{"formula": "Si", "sg": "Fd-3m, #227", "case": "ordered alloy with Se substituting for 1 of 16 Si atoms, charge-neutral Si15Se cell with R3m symmetry, sheared on the (111) plane in the [11-2] direction, remaining stresses relaxed to zero", "xc": "r2SCAN meta-GGA", "remark": "the cell distorts with no load, and only one orientation of that was followed; a metastable form, as the cell has a lower one with no load", "d(Si–Se) of the most stretched bond at shear strain γ = 0% [Å]": 2.474, "d(Si–Se) of the most stretched bond at shear strain γ = 1.4% [Å]": 2.447, "d(Si–Se) of the most stretched bond at shear strain γ = 3.5% [Å]": 2.431, "d(Si–Se) of the most stretched bond at shear strain γ = 7% [Å]": 2.416, "d(Si–Se) of the most stretched bond at shear strain γ = 8.8% [Å]": 2.413, "d(Si–Se) of the most stretched bond at shear strain γ = 10.5% [Å]": 2.411}